First-principles data

[HSE06] monoclinic HfO₂, nitrogen–fluorine complex (N_{O}–Fᵢ), charge -1, spin 1/2, on the O site with 3 Hf at a mean 2.08 Å, about C1 symmetry, nucleus: Hf with 7 O at 2.05 to 2.31 Å and 1 F at 2.20 Å, 4.19 Å from the atom with the most spin (remark: this charge is never the stable one; the isotropic part lacks core polarization): smallest-magnitude principal value of the ¹⁷⁷Hf hyperfine tensor = 4.27 MHz, hafnium-177 hyperfine interaction tensor eigenvalue with the middle absolute value = 4.43 MHz, principal component of A(¹⁷⁷Hf) with the largest absolute value = 6.63 MHz
[r2SCAN+rVV10//rev-vdW-DF2] the reaction Ti(N(CH3)2)2(C2H5)Cl* → Ti(N(CH3)2)2Cl* + C2H5* on Al-terminated γ-TiAl(110) (remark: this method puts whole depositions too far uphill; the slab's lower magnetic state isn't used): energy of reaction with all species adsorbed separately = 0.04 eV
[ωB97M-V//ωB97X-D3(BJ)] gas-phase ion-pair formation e⁻ + GeCl2(NEtMe) → GeCl2⁻ + NEtMe⁺ (rearranged) + e⁻ (remark: not checked against measurements): thermodynamic threshold (T = 0 K) = 4.90 eV
[HSE06 ΔSCF on r2SCAN+rVV10 geometries] α-cristobalite SiO₂(101) surface with 4.9 single silanol groups per nm², C atom (in C8H14HfNO; bonded to 3 H and O) of the adsorbed product of the step O-Hf(C5H5)(NMe2)2* + MeOH → O-Hf(C5H5)(NMe2)(OMe)* + HNMe2 (earlier: HfCp(NMe2)3 binds at O-H and loses NMe2 as HNMe2), surface coverage 0.61 nm⁻² (remark: its lab check passed, but had no case like this; the product may have lower forms): EB(C 1s) (adsorbate-free surface E_vac = 0, calibrated to one experimental line) = 292.00 eV
[HSE06-D3(BJ)//r2SCAN+rVV10] GaAs(110), with one OH on each top Ga and one H on each top As, etch step *Ga + *AsH2 + HF(g) → *Ga-F + AsH3(g) (HF turning AsH2 into AsH3; once the site has reacted with 1 HF), 1.35 nm² cell (remark: not checked against measurements; a higher saddle may lie on the way; a lower path may exist; a surface atom is also pulled from its site; the saddle covers only a later part of the step; the surface is metastable, as it has a lower form): Ea from the adsorbed state = 1.45 eV, saddle-point energy relative to the separated reactants = 0.55 eV
[LAK + Boltzmann transport with a constant mean free path] RhTaGe (#62), r²SCAN geometry, b < a < c setting (remark: the same calculation in r2SCAN missed its lab check; the mean Hall coefficient's sign depends on the scattering that is assumed): ordinary Hall effect (OHE) coefficient in a weak a-axis magnetic field at 295 K (negative for electrons) = 24.8 ×10⁻¹⁰ m³/C, ordinary RH (B ∥ b, B → 0, 295 K) = 26.1 ×10⁻¹⁰ m³/C, normal Hall coefficient at 295 K in a weak magnetic field parallel to c (negative for n-type conduction) = -5.17 ×10⁻¹⁰ m³/C, 295 K ordinary Hall coeff. (low field, avg. over directions, − for electrons, + for holes) = 15.2 ×10⁻¹⁰ m³/C
[CCSD(T)//PBE0-D3(BJ)] gas-phase reaction Al(CH3)2Br → Al(CH3)2 + Br (remark: not checked against measurements): ΔrH(298 K) = 444.3 kJ/mol
[harmonic transition-state theory on rev-vdW-DF2] reaction Mo(N(CH3)2)4* → Mo(N(CH3)2)3* + N(CH3)2* on Mo(110) precovered with 4.6 H per nm², in-plane cell area 1.75 nm² (remark: this method missed its lab check on clean surfaces' barriers; may be too fast, as any rise to the separated fragments isn't counted): decadic logarithm of the forward rate coefficient in s⁻¹ at 200 °C = 12.7, decadic logarithm of the forward rate coefficient in s⁻¹ at 300 °C = 12.7, decadic logarithm of the forward rate coefficient in s⁻¹ at 400 °C = 12.6, base-10 logarithm of the reaction probability per incident gas molecule at 300 °C, if not blocked by the layer = 0.0
[rev-vdW-DF2//r2SCAN+rVV10] aniline adsorbed on Ge(100)-(2×1), with one H on each dimer atom, molecular adsorbate, areal density 0.78 nm⁻² (remark: not checked against measurements): adsorption energy (negative if bound) = -0.36 eV
[rev-vdW-DF2] Ni(CO)4 adsorbed on Al/Ni-terminated NiAl(110) precovered with 6.4 CO per nm², 0.94 nm² cell (remark: this method missed its lab check on clean surfaces): adsorption energy E_ads (negative = bound) = -0.33 eV
[PBE0-D3(BJ)//ωB97X-D3(BJ)] gas-phase dissociative electron attachment e⁻ + SiMe2(iBu) → SiMe2 + iBu⁻ (remark: not checked against measurements): thermodynamic threshold (T = 0 K) = 2.76 eV
[transition-state theory on r2SCAN+rVV10] H-passivated Si(001)-2×1, except at the reaction site, with a single subsurface P atom just below that site, reaction SiH2Cl2(g) → SiH2Cl* + Cl* (dissociative adsorption) at the two atoms of one dimer (bare Si and bare Si), A = 2.36 nm² per surface cell (remark: this method missed its lab check on barriers; a lower path may exist): log k (base 10, s⁻¹) referenced to the adsorbed state, T = 800 °C = 10.8
[PBE0-D3(BJ)/SMD//B3LYP-D4 with no outer waters] proton-coupled electron transfer [V(OH)₂(H₂O)₄]⁺ + e⁻ + H⁺ → [V(OH)(H₂O)₅]⁺ in water (remark: the same calculation in ωB97M-V/SMD missed its lab check; the method's mean absolute error on like measurements is 0.38 V): standard-state reduction potential referenced to SHE = -0.38 V
[RPBE on rescaled r2SCAN geometries] Os (#194), free-standing (101̄0) nanofilm (thickness 0.47 nm), 4 atomic layers, both surfaces Os-terminated and cleaved 0.79 Å above the next layer, T = 300 K, transport along [12̄10] (remark: not checked against measurements): ballistic conductance per unit width for a Fermi level shift of -0.2 eV = 8.64 G₀/nm, ballistic conductance per unit width for a Fermi level shift of -0.1 eV = 8.35 G₀/nm, ballistic conductance per unit width for a Fermi level shift of +0.1 eV = 9.04 G₀/nm, ballistic conductance per unit width for a Fermi level shift of +0.2 eV = 8.46 G₀/nm
[harmonic transition-state theory on optB88-vdW//rev-vdW-DF2] CO₂ dissociation to CO + O on Rh(111) with 6.0 preadsorbed CO per nm², in-plane cell area 1.01 nm² (remark: the same calculation in rev-vdW-DF2 missed its lab check on clean surfaces' barriers): decadic logarithm of the forward rate coefficient in s⁻¹ at 200 °C = 2.4, decadic logarithm of the forward rate coefficient in s⁻¹ at 300 °C = 3.9, decadic logarithm of the forward rate coefficient in s⁻¹ at 400 °C = 5.0, log10 of the reverse rate constant in s⁻¹ at 300 °C, per site at unit coverages = 2.8, base-10 logarithm of the reaction probability per incident gas molecule at 300 °C, if not blocked by the layer = -7.2
[r2SCAN] amorphous indium gallium zinc oxide with an atomic ratio of In:Ga:Zn = 2:2:1, O atom (bonded to 3 Ga; 3.77 Å from the defect) at interstitial H (charge -1; as H on metal; nearest metals Zn at 1.6 Å, In at 1.9 Å, In at 3.0 Å, Zn at 3.3 Å and Zn at 3.3 Å) (remark: such values missed their lab check; a learned potential made the glass; usually not the lowest form at this charge; includes a lasting rearrangement of the glass): ¹⁷O quadrupole coupling constant (C_Q) = 4.88 MHz, quadrupolar asymmetry = 0.46
[r2SCAN+SOC] h-RuZrP, after r2SCAN structural relaxation: ρ₀λ product along a (constant mean free path approximation) = 33.7 ×10⁻¹⁶ Ω m², resistivity–mean free path product for transport along c, constant-λ approximation = 7.95 ×10⁻¹⁶ Ω m², ρλ (constant λ, from direction-averaged σ) = 16.2 ×10⁻¹⁶ Ω m²
[LDA] AlN (wurtzite), Ca content 4.17% and Sn content 4.17% of cation sites, fully relaxed, single Al₄₄Ca₂Sn₂N₄₈ SQS (remark: the same calculation in r2SCAN+rVV10 missed its lab check): electronic dielectric constant in the basal plane = 4.65, ion-clamped dielectric constant parallel to c = 4.87
[r2SCAN+rVV10] Ru(101̄0) surface carrying 8.7 adsorbed oxygen atoms per nm², with no termination before adsorption, removal of one surface atom as Ru(g), surface area of 0.92 nm² per cell (remark: not checked against measurements; an upper bound; r2SCAN+rVV10's magnetism here may be an artefact): lowest removal energy found among the sites, with any ligands supplied by the surface = 8.01 eV
[RPBE + defect scattering theory] NiSi2 (Fm-3m) (remark: not checked against measurements; this defect holds the excess only above a site fraction of about 1e-04 at 400 °C; the real crystal may never be dilute in its defects): Δρ0 per at.% excess Ni, Ni_Si antisite-compensated, dilute limit = 11.2 μΩ cm
[RPBE//rev-vdW-DF2] CH adlayer on Mo/Si-terminated t-MoSi₂(110), in-plane cell area 1.25 nm² (remark: not checked against measurements): average formation energy per adsorbate with respect to CH₄ and H₂ gases, 0.8 adsorbates/nm² = 0.74 eV, average formation energy per adsorbate with respect to CH₄ and H₂ gases, 2.4 adsorbates/nm² = 0.87 eV, average formation energy per adsorbate with respect to CH₄ and H₂ gases, 5.6 adsorbates/nm² = 1.26 eV, average formation energy per adsorbate with respect to CH₄ and H₂ gases, 6.4 adsorbates/nm² = 1.44 eV, average formation energy per adsorbate with respect to CH₄ and H₂ gases, 8.0 adsorbates/nm² = 1.78 eV
[CCSD(T)//ωB97X-D3(BJ)] gaseous OsI3, name: osmium triiodide (remark: not checked against measurements; probably a little low, as the bonds to iodine come out too short): E(neutral) − E(anion) with both at the neutral equilibrium geometry = 2.72 eV, first VDE of the corresponding monoanion = 3.56 eV
[r2SCAN on r2SCAN+rVV10 geometries] bare Si(100), with buckled dimers (p(2×2)), C atom (in C6H15O3Si; bonded to 2 H, O and C; one of 2 alike) of reacted Si(OEt)4 (split into C6H15O3Si (on Si) and C2H5O (on Si)), coverage 0.85 per nm² (remark: other products may be lower): initial-state Bader charge of C (no core hole) = 0.56 e, max–min spread in initial-state C 1s chemical shifts among like atoms = 0.34 eV
[r2SCAN] Mg atom inserted into amorphous Ti₄₂C₁₇N₄₁, relaxation started from the biggest holes in the network, averaged over sites (remark: not checked against measurements; a learned potential made the glass): E_sol vs. bulk Mg = -0.78 eV